First-principles data

When the reaction WCl* → W* + Cl* on Si-terminated tetragonal WSi2(112) precovered with 4.8 I per nm² (1.24 nm² cell) is calculated with rev-vdW-DF2 (remark: this method missed its lab check on clean surfaces' barriers; the surface itself rearranges; the layer rearranges into a higher form than its reference, and a lower one may exist; the saddle has no imaginary mode on a rigid slab), the E$_{a}$ of the reverse step, with the products adsorbed apart as the reference is 0.30 eV.
We ran RPBE//rev-vdW-DF2 on the fragmentation of surface-bound SiH$_{3}$CH$_{3}$ into CH$_{3}$ and SiH$_{3}$ adsorbates on Si-terminated TaSi$_{2}$(10-12) after preadsorption of 6.5 × 10¹⁴ I atoms/cm² (slab area 1.53 × 10⁻¹⁴ cm² per cell) (remark: the surface itself rearranges; the layer rearranges into a higher form than its reference, and a lower one may exist; an adsorbed state may be short-lived; the barrier may be far too high, as the path may not begin at the reactant's lowest pose; the search may have missed a lower arrangement of the layer; only an estimate, as no saddle converged) and found that its E$_{a}$ of the reverse step, with the products adsorbed apart as the reference is 0.47 eV.
When the reaction CH3CH2OH* → CH3CHOH* + H* on Ir(111) precovered with 7.8 Cl per nm² (1.03 nm² cell) is calculated with optB88-vdW//rev-vdW-DF2 (remark: the same calculation in rev-vdW-DF2 missed its lab check on clean surfaces' barriers; the search may have missed a lower arrangement of the layer; the barrier may be too low, as DFT didn't follow the whole path), the E$_{a}$ of the reverse step, with the products adsorbed apart as the reference is 0.25 eV and the transition-state energy relative to the gas-phase reactant is 0.26 eV.
We ran rev-vdW-DF2 on the reaction CoCl2* + Si* → CoCl* + SiCl* on Co/Si-terminated CoSi(100) precovered with 13.7 Si per nm² (slab area 1.17 × 10⁻¹⁴ cm² per cell) (remark: this method missed its lab check on clean surfaces' barriers; the surface itself rearranges; the layer rearranges into a higher form than its reference, and a lower one may exist; the barrier may be too high, as the path starts above the reactants' lowest state; a lower path, on which other bonds change too, may exist; the path may rise further; the barrier may be too low, as DFT didn't follow the whole path; only an estimate, as no saddle converged) and found that its E$_{a}$ of the reverse step, with the products adsorbed apart as the reference is 2.14 eV.
We ran RPBE//rev-vdW-DF2 on CH$_{3}$CH$_{2}$OH* → CH$_{2}$CH$_{2}$OH* + H* on Ru(0001) already carrying 2.9 × 10¹⁴ CH$_{2}$CHCH$_{2}$/cm² (slab area 1.02 × 10⁻¹⁴ cm² per cell) and found that its E$_{a}$ of the reverse step, with the products adsorbed apart as the reference is 0.87 eV.
When adsorbed SiH$_{3}$CH$_{3}$ → adsorbed SiH$_{2}$CH$_{3}$ + adsorbed H on Ni/Si-terminated NiSi(111) bearing 1.9 Me-amd ligands per nm² (1.54 nm² cell, Me-amd: N,N'-dimethylacetamidinate) is calculated with r2SCAN+rVV10//rev-vdW-DF2 (remark: the same calculation in rev-vdW-DF2 missed its lab check on clean surfaces' barriers; the layer rearranges into a higher form than its reference, and a lower one may exist; the search may have missed a lower arrangement of the layer), the E$_{a}$ of the reverse step, with the products adsorbed apart as the reference is 1.51 eV.
We ran rev-vdW-DF2 on Si$_{3}$H$_{8}$* → SiH$_{3}$SiH$_{2}$SiH$_{2}$* + H* on F-precovered, Si-terminated Mo$_{3}$Si(110) (14.8 F/nm²) (slab area 1.35 × 10⁻¹⁴ cm² per cell) (remark: this method missed its lab check on clean surfaces' barriers; the surface itself rearranges; the layer rearranges into a lower form than its reference; the layer has a lower arrangement that the search missed; counts from the reactant's rearranged layer; the top may be too high, as its layer is in a higher form than the reactant's; may include a further rebuilding of the surface) and found that its E$_{a}$ of the reverse step, with the products adsorbed apart as the reference is 0.92 eV.
When the reaction CO$_{2}$* → CO* + O* on Al/Co-terminated CoAl(110) precovered with 6.6 CO per nm² (slab area 0.91 × 10⁻¹⁴ cm² per cell) is calculated with r2SCAN+rVV10//rev-vdW-DF2 (remark: the same calculation in rev-vdW-DF2 missed its lab check on clean surfaces' barriers; the energy of spin polarization is rev-vdW-DF2's; the layer rearranges into a higher form than its reference, and a lower one may exist; the slab's lower magnetic state isn't used), the E$_{a}$ of the reverse step, with the products adsorbed apart as the reference is 1.80 eV.
We ran RPBE//rev-vdW-DF2 on the reaction SiH3CH3* → SiH2CH3* + H* on Si-terminated CoSi2(111) precovered with 5.4 CH3 per nm² (1.12 nm² cell) (remark: the surface itself rearranges; DFT didn't follow the whole path) and found that its E$_{a}$ of the reverse step, with the products adsorbed apart as the reference is 1.52 eV and its transition-state energy relative to the gas-phase reactant is 0.98 eV.
We ran r2SCAN+rVV10//rev-vdW-DF2 on the surface reaction HCOOH* → HCO* + OH* on the (110) facet of Mo precovered with 2.3 acac nm⁻² (1.75 nm² cell, acac: acetylacetonate) (remark: the same calculation in rev-vdW-DF2 missed its lab check on clean surfaces' barriers; the layer rearranges into a higher form than its reference, and a lower one may exist; the layer rearranges into a lower form than its reference; the layer has a lower arrangement that the search missed) and found that its E$_{a}$ of the reverse step, with the products adsorbed apart as the reference is 2.12 eV.
We ran RPBE//rev-vdW-DF2 on the reaction SiH$_{3}$Cl* → SiH$_{3}$* + Cl* on Ru/Si-terminated CsCl-type RuSi(110) with 6.2 CO per nm² preadsorbed (slab area 0.97 × 10⁻¹⁴ cm² per cell) (remark: the surface itself rearranges) and found that its E$_{a}$ of the reverse step, with the products adsorbed apart as the reference is 0.85 eV.
We ran rev-vdW-DF2 on the reaction AlH(CH3)2* → Al(CH3)2* + H* on Al-terminated γ-TiAl(110) precovered with 17.5 F per nm² (slab area 1.37 × 10⁻¹⁴ cm² per cell) (remark: this method missed its lab check on clean surfaces' barriers; the surface itself rearranges; the layer has a lower arrangement that the search missed; the barrier may be too high, as the path starts above the reactants' lowest state; the layer rearranges into a higher form than its reference, and a lower one may exist; the search may have missed a lower arrangement of the layer; may include a further rebuilding of the surface) and found that its E$_{a}$ of the reverse step, with the products adsorbed apart as the reference is 1.93 eV.
We ran optB88-vdW//rev-vdW-DF2 on H transfer to the surface (Si$_{3}$H$_{8}$* → SiH$_{3}$SiHSiH$_{3}$* + H*) on the Si-terminated (112) slab of tetragonal MoSi$_{2}$ with a preadsorbed I layer of 5.6 atoms nm⁻² (slab area 1.24 × 10⁻¹⁴ cm² per cell) (remark: the same calculation in rev-vdW-DF2 missed its lab check on clean surfaces' barriers; the surface itself rearranges; the layer rearranges into a higher form than its reference, and a lower one may exist; the barrier may be far too high, as the path may not begin at the reactant's lowest pose; the search may have missed a lower arrangement of the layer) and found that its E$_{a}$ of the reverse step, with the products adsorbed apart as the reference is 1.22 eV.
We ran rev-vdW-DF2 on the SiH$_{4}$* + Cl* → SiH$_{3}$* + HCl* step on Si-terminated NiSi$_{2}$(111) bearing a Cl precoverage of 9.5 atoms per nm² (slab area 1.15 × 10⁻¹⁴ cm² per cell) (remark: this method missed its lab check on clean surfaces' barriers; the surface itself rearranges; the layer rearranges into a higher form than its reference, and a lower one may exist; the barrier may be too high, as the path starts above the reactants' lowest state) and found that its E$_{a}$ of the reverse step, with the products adsorbed apart as the reference is 2.26 eV.
We ran RPBE//rev-vdW-DF2 on Rh(C$_{2}$H$_{4}$)$_{2}$* → Rh(C$_{2}$H$_{4}$)* + C$_{2}$H$_{4}$* on Al(CH$_{3}$)-precovered (4.0 nm⁻²) Al/Rh-terminated RhAl(110) (slab area 1.01 × 10⁻¹⁴ cm² per cell) (remark: the layer rearranges into a lower form than its reference) and found that its E$_{a}$ of the reverse step, with the products adsorbed apart as the reference is 1.40 eV.
We ran rev-vdW-DF2 on Al(CH$_{3}$)$_{3}$(ads) → Al(CH$_{3}$)$_{2}$(ads) + CH$_{3}$(ads) on the Al-terminated (110) surface of Al$_{3}$Ta at a CH$_{3}$O precoverage of 8.6 nm⁻² (slab area 1.4 × 10⁻¹⁴ cm² per cell) (remark: this method missed its lab check on clean surfaces' barriers; the surface itself rearranges; the layer rearranges into a higher form than its reference, and a lower one may exist; an adsorbed state may be short-lived; the layer has a lower arrangement that the search missed; the saddle has no imaginary mode on a rigid slab; getting through the layer probably has a higher barrier) and found that its E$_{a}$ of the reverse step, with the products adsorbed apart as the reference is 1.95 eV.
When the reaction Si3H8* → SiH3SiHSiH3* + H* on Si-terminated PtSi(011) (axes b < a < c) precovered with 15.8 Si per nm² (1.58 nm² cell) is calculated with r2SCAN+rVV10//rev-vdW-DF2 (remark: the same calculation in rev-vdW-DF2 missed its lab check on clean surfaces' barriers; the surface itself rearranges; the layer rearranges into a lower form than its reference; an adsorbed state may be short-lived; the search may have missed a lower arrangement of the layer), the E$_{a}$ of the reverse step, with the products adsorbed apart as the reference is 1.94 eV.
When NH$_{3}$* + F* → NH$_{2}$* + HF* on Rh(111) (11.9 F/nm² precoverage) (slab area 1.01 × 10⁻¹⁴ cm² per cell) is calculated with optB88-vdW//rev-vdW-DF2 (remark: the same calculation in rev-vdW-DF2 missed its lab check on clean surfaces' barriers; an adsorbed state may be short-lived; the layer rearranges into a higher form than its reference, and a lower one may exist; the barrier may be too high, as the path starts above the reactants' lowest state; the saddle has no imaginary mode on a rigid slab), the E$_{a}$ of the reverse step, with the products adsorbed apart as the reference is 1.59 eV.
We ran RPBE//rev-vdW-DF2 on CuI* → Cu* + I* on θ-CuAl$_{2}$(001) terminated by Al, Cu-precovered at 21.9 per nm² (slab area 1.46 × 10⁻¹⁴ cm² per cell) (remark: the surface itself rearranges; the layer rearranges into a lower form than its reference; the layer has a lower arrangement that the search missed; the barrier may be far too high, as the path may not begin at the reactant's lowest pose; counts from the reactant's rearranged layer; the top may be too high, as its layer is in a higher form than the reactant's; the layer is metastable; the products may have a lower form, or attract; the top lies below the separated reactants or products) and found that its E$_{a}$ of the reverse step, with the products adsorbed apart as the reference is -0.16 eV.
We ran rev-vdW-DF2 on the reaction SiH3CH3* → SiH2CH3* + H* on Si-terminated IrSi(011) (axes b < a < c) precovered with 8.9 CH3 per nm² (1.57 nm² cell) (remark: this method missed its lab check on clean surfaces' barriers; the layer has a lower arrangement that the search missed; counts from the reactant's rearranged layer; the top may be too high, as its layer is in a higher form than the reactant's) and found that its E$_{a}$ of the reverse step, with the products adsorbed apart as the reference is 2.97 eV and its transition-state energy relative to the gas-phase reactant is 1.81 eV.
We ran rev-vdW-DF2 on Si$_{3}$H$_{8}$(ads) → SiH$_{3}$SiHSiH$_{3}$(ads) + H(ads) on C54 TiSi$_{2}$(111) (Si termination, N(CH$_{3}$)$_{2}$ precoverage 3.7 nm⁻²) (slab area 1.36 × 10⁻¹⁴ cm² per cell) (remark: this method missed its lab check on clean surfaces' barriers; the surface itself rearranges; the layer rearranges into a higher form than its reference, and a lower one may exist) and found that its E$_{a}$ of the reverse step, with the products adsorbed apart as the reference is 0.58 eV.
We ran RPBE//rev-vdW-DF2 on Si$_{3}$H$_{8}$* → SiH$_{3}$SiH$_{2}$SiH$_{2}$* + H* (MnP-type RhSi(011), b < a < c, Si-terminated, precovered with 12.6 Si nm⁻²) (slab area 1.58 × 10⁻¹⁴ cm² per cell) (remark: the search may have missed a lower arrangement of the layer) and found that its E$_{a}$ of the reverse step, with the products adsorbed apart as the reference is 1.18 eV and its transition-state energy relative to the gas-phase reactant is 0.72 eV.
We ran optB88-vdW//rev-vdW-DF2 on the reaction cyclo[C(CHCH2)CHCHCHCH]* → cyclo[C(CCH2)CHCHCHCH]* + H* on Ni-terminated δ-Ni2Si(100) (axes b < a < c) precovered with 15.3 Si per nm² (1.05 nm² cell) (remark: the same calculation in rev-vdW-DF2 missed its lab check on clean surfaces' barriers; the surface itself rearranges; the barrier may be too high, as the path starts above the reactants' lowest state) and found that its E$_{a}$ of the reverse step, with the products adsorbed apart as the reference is 1.36 eV.
When the decomposition of Al(CH$_{3}$)$_{3}$* to Al(CH$_{3}$)$_{2}$* + CH$_{3}$* on Cp-covered Al/Ni-terminated NiAl(110) at 3.7 Cp/nm² (slab area 1.64 × 10⁻¹⁴ cm² per cell) is calculated with optB88-vdW//rev-vdW-DF2 (remark: the same calculation in rev-vdW-DF2 missed its lab check on clean surfaces' barriers; an adsorbed state may be short-lived; the barrier may be too high, as the path starts above the reactants' lowest state; the saddle has no imaginary mode on a rigid slab; the saddle is mainly another motion than the bond's breaking), the E$_{a}$ of the reverse step, with the products adsorbed apart as the reference is 0.88 eV.